Calculated properties

Zn/Si(001) Schottky junction
functional: r²SCAN with HSE06 band edges
n-type Schottky barrier: 0.554 eV
p-type Schottky barrier: 0.565 eV
experiment: Zn on Si: Schottky barrier for electrons 0.75 eV ((111) face, n-type, polycrystalline contact, C-V), Schottky barrier for holes 0.5 eV (p-type)

YGe₃(010) on a GaAs(110) substrate
functional: r²SCAN+rVV10 with HSE06 band edges
remark: this method failed a lab check: a barrier's change between two metals on one substrate
n-type Schottky barrier: 1.06 eV
p-type Schottky barrier: 0.244 eV

4H-SiC–a-CaHfO₃ interface
functional: r²SCAN with hybrid band edges
remark: a learned potential made the glass; this method failed a lab check: barrier for electrons
ΔEc (CaHfO₃ minus 4H-SiC): 0.283 eV

ScSe(100) on a CaPtF₆(11-20) substrate
functional: r²SCAN+rVV10 with HSE06 band edges
remark: this method failed a lab check: a barrier's change between two metals on one substrate
n-type Schottky barrier: 1.28 eV
p-type Schottky barrier: 3.37 eV